Computed values

## α-cristobalite SiO$_{2}$(101) terminated by 4.9 non-geminal single silanol groups per nm², reaction O-SbCl2* + H2S → O-SbCl(SH)* + HCl (co-reactant's ligand exchange; following O-H* + SbCl3 → O-SbCl2* + HCl; the grafted Sb is bonded to one O of the surface), 1.63 nm² slab cell
transition-state theory on HSE06-D3(BJ)//r2SCAN+rVV10 results
remark: r2SCAN+rVV10 missed its lab check on barriers; a higher saddle may lie on the way; the products lie above the transition state
log10 of the number of barrier crossings per second per free site from the gas at 1 Torr, 100 °C: -1.5
log10 of the number of barrier crossings per second per free site from the gas at 1 Torr, 200 °C: -0.9
log10 of the number of barrier crossings per second per free site from the gas at 1 Torr, 300 °C: -0.4
log10 of the number of barrier crossings per second per free site from the gas at 1 Torr, 400 °C: -0.1
log10 k (s⁻¹) for barrier crossing from the adsorbed state, 100 °C: 2.2
log10 k (s⁻¹) for barrier crossing from the adsorbed state, 200 °C: 4.0